Calculated properties

| formula | symmetry | system | theory | result |
|---|---|---|---|---|
| (21-31)-oriented Mn3Fe3OsN7 surface | R3, No. 146 | slab: large | r2SCAN meta-GGA | adsorption energy of O by r2SCAN 0.18 eV |
| ZrBr3 | Fddd, No. 70 | - | r2SCAN+rVV10 | magnetic moment 0.00 μB/atom |